Compound  Symmetry  Case  Method  Remark  Result
ordered Al0.5In0.5GaS3  R3  under biaxial strain of +2.4% in the (0001) plane, other dimensions fixed  GGA-PBEsol  doubtful  ΔE vs. the undeformed cell 14.43 meV atom⁻¹
Cr2O3  R-3c  -1.5% uniaxial strain along [0001]  rigid-ion Morse (force field)  -  ΔE vs. the undeformed cell 1.753 meV atom⁻¹; uniaxial stress σ (positive in tension) -3.769 GPa
cubic potassium tantalate  -  under biaxial strain of +1.6% in the (001) plane, other dimensions fixed  GGA-PBE  -  ΔE vs. the undeformed cell 9.535 meV atom⁻¹; avg. in-plane stress (+ = tension) 7.116 GPa
Al2InP3  Cmc2_1  -2.25% isotropic strain within the (001) plane  GFN1-xTB (tight binding)  -  ΔE vs. the undeformed cell 10.93 meV atom⁻¹; avg. in-plane stress (+ = tension) -3.509 GPa
ordered W0.5Mo0.5S0.5Se1.5  P3m1  +0.8% uniaxial strain parallel to [11-20]  MACE-MPA-0+D3(BJ) (machine-learned potential)  -  ΔE vs. the undeformed cell 0.780 meV atom⁻¹; uniaxial stress σ (positive in tension) 1.563 GPa
WTiO5  Amm2  under biaxial strain of -4.5% in the (100) plane, other dimensions fixed  PET-OMat-S (machine-learned potential)  -  ΔE vs. the undeformed cell 92.83 meV atom⁻¹; avg. in-plane stress (+ = tension) -27.83 GPa
zinc telluride (ZnTe)  F-43m  under biaxial strain of +2.4% in the (001) plane, other dimensions fixed  r²SCAN  -  ΔE vs. the undeformed cell 10.75 meV atom⁻¹; avg. in-plane stress (+ = tension) 2.377 GPa
6H-zinc sulfide  P6_3mc  -0.8% isotropic strain within the (0001) plane  PET-OMat-S (machine-learned potential)  -  ΔE vs. the undeformed cell 1.228 meV atom⁻¹; avg. in-plane stress (+ = tension) -1.224 GPa
rock-salt lithium hydride  -  +5.4% [110]/[001] shear strain  MACE-MPA-0 (machine-learned potential)  -  ΔE vs. the undeformed cell 3.652 meV atom⁻¹; shear stress σs 2.737 GPa
2H-SiC  P63mc  -0.75% uniaxial strain along [11-20]  PET-OMat-S (machine-learned potential)  -  ΔE vs. the undeformed cell 0.900 meV atom⁻¹; uniaxial stress σ (positive in tension) -3.618 GPa
BO2N  -  two-dimensional crystal, in-plane uniaxial ε = +1%, ⊥ shortest lattice translation  GGA-PBEsol  -  ΔE vs. the undeformed cell 0.454 meV atom⁻¹; σ2D (uniaxial, tensile positive) 1.323 N/m
Mo2W3Ta  Cm  -3% strain along the [010] axis, no transverse cell relaxation  EAM (force field)  -  ΔE vs. the undeformed cell 21.09 meV atom⁻¹; uniaxial stress σ (positive in tension) -14.30 GPa